Computed values

[PBEsol] MnP-type platinum monosilicide: DOS near E_F (about ±0.2 eV) = 0.238 states/eV per atom
[vdW-DF-C09] delta-WN in P-6m2, (11-20) surface, 8.5 Å film: DOS near E_F (about ±0.2 eV) = 0.534 states/eV per atom
[PBEsol] epsilon-Cu3Sn (100) surface in Pmmn, #59, t_film = 4.3 Å: DOS near E_F (about ±0.2 eV) = 0.491 states/eV per atom
[r²SCAN] Mn2AlAs (100) surface in P21, #4, t_film = 14.1 Å: DOS near E_F (about ±0.2 eV) = 0.508 states/eV per atom, spin polarisation near the Fermi level = -25.51 %, maximum spin magnetic moment on a single atom = 3.414 μ_B
[LDA (VWN)] elemental silver (001) surface in Fm-3m, #225, t_film = 8.1 Å: DOS near E_F (about ±0.2 eV) = 0.286 states/eV per atom
[r²SCAN] niobium diantimonide (010) surface in C2/m, #12, t_film = 5.4 Å: DOS near E_F (about ±0.2 eV) = 0.631 states/eV per atom
[PBE] molybdenum in Im-3m, #229: DOS near E_F (about ±0.2 eV) = 0.637 states/eV per atom, Fermi velocity averaged over the Fermi surface = 7.691 10⁵ m/s
[PBEsol] C54 TiGe2 in Fddd, (001) surface, 6.6 Å film: DOS near E_F (about ±0.2 eV) = 1.038 states/eV per atom
[revPBE] HfCuGe (001) surface in I4/mmm, #139, t_film = 20.0 Å: DOS near E_F (about ±0.2 eV) = 0.363 states/eV per atom
[r²SCAN] CoCuAl in F-43m, #216: DOS near E_F (about ±0.2 eV) = 1.182 states/eV per atom, Fermi velocity averaged over the Fermi surface = 2.731 10⁵ m/s, spin polarisation near the Fermi level = -65.63 %, maximum spin magnetic moment on a single atom = 1.592 μ_B
[PBE] HfPdBi (110) surface in I4mm, #107, t_film = 14.3 Å: DOS near E_F (about ±0.2 eV) = 0.726 states/eV per atom
[PBEsol] α-NiS in P63/mmc, (10-10) surface, 11.8 Å film: DOS near E_F (about ±0.2 eV) = 0.678 states/eV per atom
[PBEsol] Ag2NiSn (100) surface in P4/nmm, #129, t_film = 4.2 Å: DOS near E_F (about ±0.2 eV) = 0.578 states/eV per atom
[PBEsol] Th2CoN3 in Immm, #71: DOS near E_F (about ±0.2 eV) = 0.445 states/eV per atom
[PBE] Pd in Fm-3m: DOS near E_F (about ±0.2 eV) = 2.242 states/eV per atom, Fermi velocity averaged over the Fermi surface = 2.753 10⁵ m/s
[PBEsol] PrCoMnSi2 (100) surface in I-4m2, #119, t_film = 4.0 Å: DOS near E_F (about ±0.2 eV) = 2.202 states/eV per atom, spin polarisation near the Fermi level = 45.88 %, maximum spin magnetic moment on a single atom = 3.186 μ_B